Calculations on gaseous Co(SiHCl2)(acac) (acac: acetylacetonate) with PW6B95-D3(BJ)//ωB97X-D3(BJ) yield a ΔE(doublet − quartet) of 24.0 kJ mol⁻¹.